Simulation summary

N12 gives Hf2GeS4Se2 [Cm] a theoretical band gap of 0.40 eV.